One impact of a neutral 50 eV Ar atom on α-quartz SiO2(0001) with 9.7 geminal silanols per nm² after substituting F for 6.3 OH per nm² (incident along the normal, on a line that passes 0.42 Å from F at the top and 1.70 Å from H 0.1 Å below the top, slab at 0 K) was studied in r2SCAN molecular dynamics (remark: not checked against measurements; one trajectory, not a mean), where its θf (scattered Ar, from normal) equals 26 deg and its change in flight direction of the Ar projectile on reflection equals 154 deg.